Q: What does r2SCAN+rVV10 give for interstitial C at the coincidence interface of C54 TiSi2(001) with two sheets of graphene (one solute atom per 0.59 nm², matched at 1:4 surface cells, rotated by 0.1°, graphene strained by -2.8% and -3.4%, with a the shortest axis and c the longest) (remark: not checked against measurements; an idealized interface, with no sites tried inside the graphene; may depend strongly on the coverage; may not be fully relaxed; the fracture surfaces are metastable)?
A: The free-surface segregation energy from an interstitial site in bulk TiSi2 (negative if bound) (solute on the TiSi2 fracture surface) is -2.38 eV.